Simulation summary

DFT (PBEsol) predicts that the (010) surface of TiAg2Cu3Al4 [Cm] (8.3 Å film) has a surface energy of 1.24 J/m2.

DFT (PBEsol) predicts that the (110) surface plane of Ba2SrMg [#99] (15.0 Å film) has a surface energy of 0.40 J/m2.

hybrid DFT (HSE06) gives the (110) surface plane of Ti2WNi [#123] (4.4 Å film) (remark: doubtful: it includes the strain energy of another functional's geometry) a surface energy of 2.40 J/m2.

DFT (PBEsol) gives the (001) surface plane of SrHN [#63] (8.1 Å film) a surface energy of 0.35 J/m2.

PET-MAD-S 1.6 (machine-learned potential) gives the (11-20) surface plane of Ba2Pd6SiAs [#166] (10.0 Å film) a surface energy of 0.95 J/m2.

DFT-LDA predicts that the (100) surface plane of YScNi2Zn [#44] (10.3 Å film) (remark: doubtful: it includes the strain energy of another functional's geometry) has a surface energy of 1.70 J/m2.

r2SCAN+rVV10 gives the (100) surface of Rb2PdH4 [I4/mmm] (9.0 Å film) (remark: doubtful: it includes the strain energy of another functional's geometry) a surface energy of 0.29 J/m2.

DFT (PBEsol) predicts that the (001) surface plane of ZrNiGe [#62] (14.6 Å film) has a surface energy of 2.59 J/m2.

PBEsol+D3(BJ) gives the (100) surface plane of Ca2MgSe3 [#71] (8.1 Å film) (remark: doubtful: it includes the strain energy of another functional's geometry) a surface energy of 1.10 J/m2.

DFT (r2SCAN) gives the (110) surface plane of Rh5CoAl4 [#123] (6.3 Å film) a surface energy of 2.09 J/m2.

HSEsol gives the (001) surface plane of B20 PdGa (14.6 Å film) (remark: doubtful: it includes the strain energy of another functional's geometry) a surface energy of 1.35 J/m2.

DFT (r2SCAN) gives the (100) surface plane of ScRhCuSi2 [#119] (5.7 Å film) a surface energy of 1.90 J/m2.

HSE03 gives the (001) surface plane of Lu2TiO5 [#63] (10.3 Å film) (remark: doubtful: it includes the strain energy of another functional's geometry) a surface energy of 1.42 J/m2.

r2SCAN+SOC predicts that the (100) surface plane of SrMgAg [#129] (4.5 Å film) (remark: doubtful: it includes the strain energy of another functional's geometry) has a surface energy of 0.61 J/m2.

MS0 gives the (110) surface plane of Rb3RhH6 [#225] (12.2 Å film) a surface energy of 0.36 J/m2.

hybrid DFT (HSE06) gives the (110) surface plane of MoPt2SiGe2 [#26] (9.9 Å film) (remark: doubtful: it includes the strain energy of another functional's geometry) a surface energy of 1.89 J/m2.

rSCAN predicts that the (100) surface of SrAg2Te2 [I4/mmm] (8.4 Å film) (remark: doubtful: it includes the strain energy of another functional's geometry) has a surface energy of 0.55 J/m2.

DFT (PBEsol) predicts that the (100) surface plane of UOS (uranium oxysulfide) [#129] (3.7 Å film) has a surface energy of 0.61 J/m2.

PET-OMAD-S (machine-learned potential) gives the (100) surface plane of HfIrGe [#62] (6.5 Å film) a surface energy of 1.95 J/m2.

PET-OMat-S+D3(BJ) (machine-learned potential) gives the (110) surface of Ti2Pt2GaSb [I-42d] (6.4 Å film) a surface energy of 2.10 J/m2.

DFT (r2SCAN) gives the (110) surface plane of Ti5Ru [#123] (6.4 Å film) a surface energy of 1.98 J/m2.

PBEsol+D4 gives the (100) surface plane of UPS [#129] (7.4 Å film) (remark: doubtful: it includes the strain energy of another functional's geometry) a surface energy of 1.78 J/m2.

MACE-MPA-0 (machine-learned potential) gives the (110) surface of Hf3MoRu2 [P4/mmm] (11.4 Å film) a surface energy of 2.14 J/m2.

r2SCAN+SOC gives the (101) surface plane of HfPd4Zn5 [#123] (12.1 Å film) (remark: doubtful: it includes the strain energy of another functional's geometry) a surface energy of 1.69 J/m2.

mBEEF gives the (100) surface plane of NbFeNiGa [#119] (5.8 Å film) (remark: doubtful: it includes the strain energy of another functional's geometry) a surface energy of 2.46 J/m2.

hybrid DFT (HSE06) gives the (001) surface plane of Au6CuAl2 [#69] (6.2 Å film) (remark: doubtful: it includes the strain energy of another functional's geometry) a surface energy of 1.03 J/m2.

PET-OMat-S (machine-learned potential) predicts that the (110) surface plane of Fe5PtPd4 [#123] (7.6 Å film) has a surface energy of 1.91 J/m2.

hybrid DFT (HSE06) predicts that the (11-20) surface of Ni3AuSn6 [R-3m] (6.4 Å film) (remark: doubtful: it includes the strain energy of another functional's geometry) has a surface energy of 0.85 J/m2.

hybrid DFT (HSE06) gives the (010) surface plane of Au3In5Sb [#44] (20.9 Å film) (remark: doubtful: it includes the strain energy of another functional's geometry) a surface energy of 0.60 J/m2.

MS-B86bl predicts that the (11-20) surface of mitrofanovite Pt3Te4 [R-3m] (10.0 Å film) (remark: doubtful: it includes the strain energy of another functional's geometry) has a surface energy of 0.84 J/m2.

MACE-MPA-0 (machine-learned potential) predicts that the (100) surface plane of Na2CdTiO4 [#82] (5.1 Å film) has a surface energy of 0.67 J/m2.

DFT (PBEsol) gives the (10-10) surface plane of Mg2FeGa3 [#194] (9.0 Å film) a surface energy of 0.88 J/m2.